DFT results

Task: estimate the r2SCAN+rVV10 result for a bilayer of MoSSe (S-Mo-Se from the bottom) on MoSe2 sliding from AbA BaB to AbA CbC stacking (sites lettered from the bottom, anions in capitals, strained to a common lattice) (remark: not checked against measurements).
Answer: interlayer binding energy E<sub>b</sub> (AbA BaB stacking) 21.70 meV/Å², activation energy for sliding away from AbA BaB stacking 21.60 meV per unit cell, activation energy per unit area for sliding away from the AbA BaB registry 2.337 meV/Å², energy barrier E<sub>b</sub> for sliding away from the AbA CbC registry 6.71 meV per unit cell and ideal interlayer shear strength for sliding from AbA BaB stacking 523 MPa

Task: estimate the r²SCAN result for an O atom (bonded to 3 In and 1 Ga; 3.22 Å from the defect) at an O vacancy (charge 0; the missing O was bonded to 3 In and 1 Ga; nearest metals Ga at 1.6 Å, In at 1.9 Å, In at 2.4 Å, In at 2.5 Å and In at 3.7 Å) in amorphous In-Ga-O with In:Ga = 3:1 (remark: such values missed their lab check; a learned potential made the glass).
Answer: ¹⁷O quadrupole coupling C_Q (eQV_zz/h) -2.41 MHz and quadrupolar asymmetry 0.52

Task: estimate the transition-state theory on rev-vdW-DF2//r2SCAN+rVV10 result for the reaction N-H* + MoO2Cl2 → N-MoO2Cl* + HCl at a full inhibitor layer of CF3COOH (bound by CF3COOH + NH2* → C2O2F3* + NH3; 3.4 per nm²), less one molecule per cell, on amorphous Si<sub>3</sub>N<sub>4</sub> with 4.3 NH<sub>2</sub> and 4.3 NH per 100 Å² of surface (1.16 nm² cell, gas at 10 Pa) (remark: not checked against measurements; its edge-sharing tetrahedra may be unusually reactive; one patch of a glass that a learned potential made; the slab has a lower form; with estimated vibrations).
Answer: log10 of the net rate per site in s⁻¹ at 250 °C, ignoring competing reactions -3.7, log10 of the net rate per site in s⁻¹ at 400 °C, ignoring competing reactions -3.1 and log10 of the net rate per site in s⁻¹ at 550 °C, ignoring competing reactions -2.6

Task: estimate the DD-PBE0 on HSE06 geometries result for the O<sub>i</sub>–O<sub>i</sub> center in baddeleyite-type HfO<sub>2</sub> (charge +1, spin 1/2, about C1 symmetry, nucleus: Hf with 8 O at 2.08 to 2.26 Å, 2.21 Å from the atom with the most spin).
Answer: Voronoi atomic spin population ρ -0.010 electrons

Task: estimate the r2SCAN+rVV10 result for the reaction SiCl4(g) → SiCl3* + Cl* (dissociative adsorption; SiCl3 goes to the C atom and Cl to the Si atom) at an atom of a step's edge and the lower terrace's nearest (bare Si and bare C) on otherwise H-passivated 4H-SiC(000-1) surface with bilayer-high steps (2.62 nm² cell).
Answer: Si–C distance for the bond formed in the reaction, in the product 2.12 Å and Cl–Si distance for the bond formed in the reaction, in the product 2.10 Å

Task: estimate the ωB97X-D3(BJ) result for gaseous SiH3(OAc)⁻ (doublet, anion of: (acetato)silane) (remark: the ion is at best metastable).
Answer: charge on the Si atom from Hirshfeld population analysis (HPA) 0.21 e, minimum Hirshfeld atomic charge among terminal H atoms on the central Si -0.17 e, highest net Hirshfeld charge among H atoms bonded only to the central Si -0.13 e, Hirshfeld charge on the acetato ligand -0.77 e, net Hirshfeld spin population at the Si site 0.04 and integrated spin density per monoatomic H ligand of the central Si (Hirshfeld partitioning) 0

Q: What does HSE06 give for an O<sub>2</sub> molecule at an interstitial site in amorphous InGaZnO with an In:Ga:Zn ratio of 2:1:2 (mean over sites beside voids) (remark: a learned potential made the glass; not checked against measurements, and a related check on crystals missed)?
A: The E<sub>CBM</sub> - E(0/−2) is 0.41 eV, the E<sub>CBM</sub> - E(0/−1) is 0.56 eV and the E<sub>CBM</sub> - E(−1/−2) is 0.25 eV.

Task: estimate the r2SCAN ΔSCF on r2SCAN+rVV10 geometries result for an F atom (in F3Si; bonded to Si) of reacted SiF4 (split into F3Si (on Mo) and F (on Mo)) on adsorbate-free Mo(110) (coverage 0.89 per nm²) (remark: not checked against measurements; other products may be lower).
Answer: F 1s BE shift (after adding the work function of the surface without adsorbates, reference: F attached to Si in SiF<sub>4</sub> vapor) -4.01 eV, initial-state part of BE(F 1s) + Φ(adsorbate-free surface) − BE(1s of Si-bonded F in SiF<sub>4</sub> gas) -1.13 eV and final-state relaxation contribution to the F 1s chemical shift from fluorine bonded to silicon in the free SiF<sub>4</sub> molecule, vacuum-referenced by adding the adsorbate-free surface's work function -2.88 eV

Q: What does ωB97X-D3(BJ) give for gaseous Zn(dmae) (name: (2-dimethylaminoethoxo)zinc)?
A: The charge on the Zn atom from Hirshfeld population analysis (HPA) is 0.23 e, the Hirshfeld charge on the 2-dimethylaminoethoxo ligand is -0.23 e, the net Hirshfeld spin population at the Zn site is 0.84 and the Hirshfeld spin population on the 2-dimethylaminoethoxo ligand is 0.16.

Q: What does RPBE give for 3-atom Ta nucleus on a W(110) substrate (lowest form found, unreacted with the surface) (remark: the same calculation in r2SCAN+rVV10 missed its lab check)?
A: The E<sub>b</sub>/n relative to isolated adatoms (positive = attractive) is 0.36 eV, the energy cost of splitting off one atom as an isolated adatom is 0.71 eV, the formation energy per metal atom (reference: bulk metal) is 0.43 eV and the E<sub>b</sub> = (E<sub>slab</sub> + n E<sub>atom</sub> − E<sub>cluster</sub>/slab)/n is 7.05 eV.

Task: estimate the a mean-field microkinetic model on optB88-vdW//rev-vdW-DF2 (worse than guessing on published processes) result for thermal ALD of Al3Ti on Al-terminated Al3Ti(110) from TiF4, then Al(C2H5)3 (doses: 10 Pa for 2 s then 100 Pa for 10 s, with 5 s purges) (remark: this model missed its lab check; saturation is unsure, as dense layers rebuild the surface; no growth of Al3Ti, with solid TiC favoured; that may be false, as this functional puts deposition too far uphill; the co-reactant alone keeps depositing its own metal; not yet steady; the outcome rests on a by-product's vapour pressure, which is very unsure; a gap in growth may be false, as a full layer can jam in the model).
Answer: net Al growth per cycle at 400 °C -0.39 atoms/nm² and net Ti growth per cycle at 400 °C -0.10 atoms/nm²

Task: estimate the r²SCAN result for an O atom (bonded to 1 In, 2 Ga and 1 Zn; 3.66 Å from the defect) at interstitial H (charge -1; as a hydroxyl; nearest metals Ga at 2.2 Å, Zn at 2.3 Å, Ga at 2.7 Å, Ga at 2.7 Å and In at 3.0 Å) in amorphous InGaZnO4 (remark: such values missed their lab check; a learned potential made the glass; metals trap two of the electrons, and in HSE06 such forms are almost never as stable as charge +1).
Answer: ¹⁷O quadrupole coupling C_Q (eQV_zz/h) 2.78 MHz and quadrupolar asymmetry 0.45

Task: estimate the B2GP-PLYP-D3(BJ)//ωB97X-D3(BJ) result for the dissociation of an isolated TiH<sub>2</sub>Cl molecule into TiHCl and H⁻ upon capture of a free electron (remark: not checked against measurements).
Answer: minimum energy thermochemically required for the reaction at 0 K 1.93 eV

Task: estimate the ωB97M-V//r2SCAN+rVV10 result for the ligand transfer F* + Al(CH3)3 → CH3* + AlF(CH3)2, which hands CH3 to a top Li atom (originally bonded to 5 F) on LiF (100) (1.18 nm² cell) (remark: not checked against measurements).
Answer: adsorption energy of the unreacted molecule (negative = exothermic) -1.15 eV

Task: estimate the rev-vdW-DF2//r2SCAN+rVV10 result for the etch reaction LaF3(s) + N2H4(g) → LaF3(N2H4)(g) of bulk LaF3 (P-3c1) (remark: only r2SCAN+rVV10 has a lab check's verdict).
Answer: ΔE<sub>rxn</sub> per atom removed (overall reaction) 2.92 eV

Q: What does r²SCAN give for a H<sub>i</sub> center in hexagonal La<sub>2</sub>O<sub>3</sub> (charge +1, Cs symmetry, local vibrational mode: the highest of 3, mainly a stretch of O-H) (remark: the structure may be metastable in r2SCAN; rough, as the stretch pulls hard on its neighbours)?
A: The harmonic vibrational frequency is 3512 cm-1, the harmonic frequency with the defect's H replaced by D is 2560 cm-1 and the harmonic vibrational frequency with ¹⁸O substituted for ¹⁶O at an O site 0.97 Å from the defect H atom is 3500 cm-1.

Task: estimate the r2SCAN+rVV10 result for one CO2 molecule in hydrogenated amorphous silicon carbide (SiC:H) with 42% H (modelled as Si40C44H60) (at one cell's lowest site, centred 2.25 Å from the nearest atom of the undisturbed glass, closest contact O to H 2.35 Å, at rest) (remark: the glass is a bond-switching model; for the intact gas, which may also react with the glass).
Answer: 7th highest harmonic frequency of the guest (host atoms fixed) 100 cm-1, 8th highest harmonic frequency of the guest (host atoms fixed) 90 cm-1 and 9th highest harmonic frequency of the guest (host atoms fixed) 30 cm-1

Task: estimate the r2SCAN+rVV10 result for HfO<sub>2</sub> (polar orthorhombic Pca2₁) doped with Mg on 3.12% of the cation sublattice and charge-balanced by vacancies on 1.56% of O sites ((111) film at -3% biaxial strain, one quasi-random Hf31MgO63 cell, lowest unconstrained path found for polarization reversal in 32 formula units) (remark: not checked against measurements; the path passes a structure below both polar states).
Answer: polarisation switching barrier 23.7 meV per formula unit

Task: estimate the a collision-limit estimate on ωB97M(2)//PBE0-D3(BJ) with Lindemann falloff result for the gas-phase reaction CH3NHCHCH2 → CH3NCHCH2 + H (remark: not checked against measurements).
Answer: log10(k<sub>max</sub> / s⁻¹) at 300 °C in 100 Pa N<sub>2</sub>, with k<sub>max</sub> an upper bound on the rate constant -16.4

Task: estimate the rev-vdW-DF2 result for adsorbed Ti(HBr)(NH) on N/Ti-terminated TiN(100).
Answer: net QTAIM charge on the adsorbate -0.04 e, ΔWF on adsorption, 1.07 nm² per adsorbate 0.15 eV and upper end of the adsorbate's harmonic vibrational spectrum 3430 cm-1

Q: What does RPBE on rescaled r2SCAN geometries give for a freestanding [100]-oriented nanowire, 0.95 nm in diameter, of Ir1 Si1 (No. 62) (28 atoms per repeat, as Ir14Si14)?
A: The electronic density of states at the Fermi energy, N(E<sub>F</sub>) is 0.598 states/(eV atom).

Task: estimate the r2SCAN on r2SCAN+rVV10 geometries result for a freestanding (101)-oriented tetragonal ZrO<sub>2</sub> (P42/nmc) thin film with a thickness of 6 cation layers (indexed on a 3.6 × 3.6 × 5.2 Å cell, 1×2 cell, bare) (remark: not checked against measurements).
Answer: specific surface energy (mean of both faces) 1.2 J/m2, relative energy ΔE referenced to monoclinic P21/c bulk 367.5 meV per cation, relative energy of the parent bulk polymorph, referenced to bulk monoclinic P21/c 79.8 meV per cation and absolute value of the vacuum-level discontinuity across the film 0.00 eV

Task: estimate the r2SCAN on r2SCAN+rVV10 geometries result for an N atom (bonded to 2 C, and to Si of the surface) of intact adsorbed pyridine on clean (010)-oriented NiSi surface (Pnma convention, b shorter than a and c) (coverage 0.89 per nm²) (remark: the thin slab distorts; the surface is metastable, as it has a lower form).
Answer: Bader charge on N in the ground state -1.51 e, net Bader charge of the core-ionized nitrogen atom, core-hole charge included -1.35 e and Bader electrons gained by the adsorbate upon core-hole creation (overestimates the charge transfer) 0.69

Task: estimate the scalar-relativistic CCSD(T) result for the isolated neutral H–S diatomic system (lowest electronic state found, head-on collision, by centre-of-mass energy) (remark: not checked against measurements).
Answer: distance of closest approach r<sub>0</sub> at E = 1000 eV 0.1177 Å and distance of closest approach r<sub>0</sub> at E = 3000 eV 0.0543 Å

Q: What does r2SCAN+rVV10 give for the band of the antisymmetric C-H stretch of CH3 bonded to C (the lower in wavenumber of 2 such; 2 modes per cell) at the reacting site after the step O-H* + Hf(MeCp)2Me(OMe) → O-Hf(MeCp)2(OMe)* + CH4 on hydroxylated (101) face of α-cristobalite SiO<sub>2</sub> with 4.9 OH nm⁻² present as single silanols (1.6 nm² cell) (remark: the product may have lower forms)?
A: The mean bond length ⟨r⟩ of the stretching bonds is 1.093 Å and the interatomic force constant along the bond axis, from the Cartesian Hessian is 29.8 eV/Å².

Q: What does LC-ωPBE-D3(BJ)/SMD//B3LYP-D4 give for Si-Si bond cleavage in SiH<sub>2</sub>(SiH<sub>3</sub>)-SiH<sub>3</sub> (a cluster model of silicon) by OH⁻ in aqueous solution (3 further explicit waters, etchant at 1 mol/L, associative path) (remark: this method missed its lab check)?
A: The Gibbs free energy of association of the separated reactants into the reactant complex at 25 °C is 32.4 kJ mol⁻¹, the ΔG of TS1 for Si-O bond formation at 25 °C with respect to the separate reactants is 55.7 kJ mol⁻¹, the ΔG for forming the first intermediate, an adduct, from the separate reactants at 25 °C is 45.4 kJ mol⁻¹, the ΔG(TS2, Si–Si cleavage) vs. separated reactants at 25 °C is 72.1 kJ mol⁻¹, the second-intermediate free energy referenced to the free reactants (bond broken, entering group bonded to the centre, 25 °C) is 57.9 kJ mol⁻¹ and the Gibbs free energy change from the separated reactants to the product complex at 25 °C is -48.1 kJ mol⁻¹.

Q: What does rev-vdW-DF2//r2SCAN+rVV10 give for the reaction GaI2* + F* + HI(g) → GaI3* + HF(g) at a top Ga atom (originally bonded to 3 F and 2 O) on fluorinated β-phase Ga<sub>2</sub>O<sub>3</sub>(010) with 11.6 F per square nanometre (1.37 nm² cell) (remark: not checked against measurements; a state may be metastable; the surface is metastable, as it has a lower form)?
A: The ΔE<sub>uptake</sub> of the ligand is -0.39 eV.

Task: estimate the HSE06 + Boltzmann transport with a constant mean free path result for B20 CoSi (No. 198) (r2SCAN structure) (remark: not checked against measurements; its Fermi surface is small, so slight doping could change this greatly).
Answer: transverse orbital magnetoresistance ratio averaged over three axes for field times mean free path of 100 T nm 2.5 %, transverse orbital magnetoresistance ratio averaged over three axes for field times mean free path of 1000 T nm 110 %, longitudinal Lorentz-force magnetoresistance Δρ/ρ<sub>0</sub> (three-axis mean, B × mean free path = 100 T nm) 0.39 % and longitudinal Lorentz-force magnetoresistance Δρ/ρ<sub>0</sub> (three-axis mean, B × mean free path = 1000 T nm) 5.2 %

Q: What does ωB97X-D3(BJ) give for gaseous Hf(OMe)3 (name: trimethoxohafnium)?
A: The charge on the Hf atom from Hirshfeld population analysis (HPA) is 0.66 e, the q<sub>Hirshfeld</sub> per OCH₃ ligand is -0.22 e, the net Hirshfeld spin population at the Hf site is 0.95 and the Hirshfeld spin population on each methoxy ligand is 0.02.

Q: What does r²SCAN give for an In atom (bonded to 6 O; 2.71 Å from the defect) at interstitial H (charge +1; as a hydroxyl; nearest metals Zn at 2.3 Å, Zn at 2.5 Å, In at 2.5 Å, In at 2.7 Å and In at 2.9 Å) in amorphous In-Ga-Zn-O (In:Ga:Zn = 5:1:6) (remark: not checked against measurements; a learned potential made the glass; without the cell's charged background, about 0.2 eV higher per unit of positive charge; with the core hole its sign may differ)?
A: The initial-state contribution to the In 1s binding energy shift from the average over In atoms in the defect-free film is -0.34 eV and the initial-state contribution to the In 1s binding energy shift, referenced to the same atom with no defect present is 0.28 eV.

Q: What does scalar-relativistic r2SCAN give for the isolated neutral Al–Ti diatomic system (lowest electronic state found, the interaction energy over the bare nuclei's repulsion) (remark: not checked against measurements; r2SCAN's free Ti atom has a configuration that isn't the lowest in CCSD(T))?
A: The screening function Φ(R = 1.4 Å) is 0.00424, the screening function Φ(R = 1.5 Å) is 0.00304, the screening function Φ(R = 1.6 Å) is 0.00214, the screening function Φ(R = 1.8 Å) is 0.000859, the screening function Φ(R = 2 Å) is -9.35e-05 and the screening function Φ(R = 2.2 Å) is -0.000671.

Q: What does r2SCAN ΔSCF on r2SCAN+rVV10 geometries give for a surface Ru atom (bonded to 9 Ru, and to C and Ga of the adsorbate; 0.1 Å above the adsorbate-free surface's top heavy atom; one of 3 alike) beside intact adsorbed GaEt3 on adsorbate-free Ru(0001) (coverage 0.99 per nm²) (remark: its lab check passed, but had no case like this; at best metastable, as a reacted form is lower)?
A: The Fermi-referenced Ru 3d5/2 XPS binding energy calibrated to a single measured peak is 279.72 eV, the ΔBE(Ru 3d5/2) vs. the substrate peak is -0.28 eV, the Ru 3d5/2 core-level shift excluding final-state screening, relative to the same line of the substrate is -0.23 eV and the final-state relaxation term in BE(Ru 3d5/2) − BE(substrate Ru 3d5/2) is -0.05 eV.